DFT results

SnBiBr (P3m1) was studied in rVV10, where its DOS within ~0.2 eV of E$_{F}$ equals 0.423 states/eV per atom, its average v$_{F}$ equals 7.950 10⁵ m/s, its G$_{Hill}$ equals 4.29 GPa, its Young's modulus (Voigt–Reuss–Hill average) equals 12.28 GPa, its C11 equals 37.58 GPa and its C12 equals 29.04 GPa.
Within PBEsol, orthorhombic Ag2SO4 (Fddd) is found to have an electron effective mass of 0.47 mₑ.
Within GLLB-SC, chalcopyrite zinc silicon phosphide (I$\bar{4}$2d, no. 122) is found to have a m$_{h}$* (harmonic average over directions) of 0.296 mₑ. Experimentally, it has a hole mass of 0.4 m_e (300 K, Hall effect).
Within PBE+D3(BJ), MoS$_{2}$Se$_{2}$W (P3m1, no. 156) (remark: without LO-TO splitting) is found to have an ω$_{max}$(Γ) of 439 1/cm.
Ta2WMo2 (Fmmm) (+1.5% biaxial strain in the (001) plane) was studied in PBEsol, where its a equals 3.222 Å, its b equals 4.635 Å, its cell parameter along the c axis equals 22.12 Å, its theoretical density equals 14.83 g/cm3, its avg. NN distance r$_{NN}$ equals 2.703 Å and its minimum first-shell distance around W equals 2.677 Å.
Ni$_{12}$Pt$_{3}$Tm (P4/mmm, no. 123) was studied in PBE, where its V/N equals 12.5 Å^3/atom.
Ni$_{3}$PtSi$_{4}$ (Pm, no. 6) was studied in MS2, where its V/N equals 12.6 Å^3/atom.
Within PBE, Ba$_{3}$HfO$_{9}$Ti$_{2}$ (P4/mmm, no. 123) (uniaxial strain ∥ [001]: +1%) is found to have a V/N of 13.7 Å^3/atom.
Within MACE-MPA-0 (machine-learned potential), PtIn2 (Fm-3m) (on the lattice of PtSn2) is found to have a lowest zone-center optical phonon frequency (negative if imaginary) of 113.2 1/cm.
A freestanding sheet of Se$_{2}$Te$_{2}$TiZr (fixed HfZrSe$_{2}$Te$_{2}$ cell) was studied in LDA (remark: doubtful), where its workfunction equals 5.13 eV.
Within PBEsol, Al$_{2}$Mg$_{3}$O$_{6}$ (R3m, no. 160) (at p = 8 GPa) is found to have a computed minimum direct band gap of 3.938 eV.
HfO$_{5}$W (Amm2, no. 38) was studied in PBEsol, where its theoretical density equals 7.480 g/cm3, its avg. NN distance r$_{NN}$ equals 1.909 Å, its a equals 3.841 Å, its b equals 3.844 Å, its cell parameter along the c axis equals 13.30 Å and its mean Hf-site bond distance (CN = 5) equals 2.026 Å.
Within PBEsol, BaSrCd4Si4 (Cm) (+3% biaxial strain in the (001) plane) is found to have an a of 12.55 Å, a b of 4.672 Å, a cell parameter along the c axis of 8.812 Å, a theoretical density of 5.532 g/cm3, an avg. NN distance r$_{NN}$ of 2.760 Å and a minimum first-shell distance around Si of 2.496 Å.
Within PBEsol, CoNi7SiGe7 (Cm) (+1.5% biaxial strain in the (100) plane) is found to have a total energy per atom referenced to zero strain of 2.985 meV/atom and an avg. in-plane stress (+ = tension) of 2.626 GPa.
Na4SSe (P4/mmm) (-2% biaxial strain in the (001) plane) was studied in PBEsol, where its electron effective mass equals 0.25 mₑ.
Within PBEsol, CsLiMoO4 (F-43m) is found to have a V/N of 21.2 Å^3/atom.